{"formula": "TaN", "sg": "P-6m2", "case": "interstitial I, I takes a site of N and pushes that atom out, under 1 bar each of HI and H2, if no compound forms", "xc": "RPBE on rescaled r2SCAN geometries", "remark": "not checked against measurements; the small cell strains the interstitial, raising its energy", "log10 of the solubility in I atoms per host atom (100 °C)": -215.0, "log10 of the solubility in I atoms per host atom (400 °C)": -121.7, "log10 of the solubility in I atoms per host atom (800 °C)": -78.4}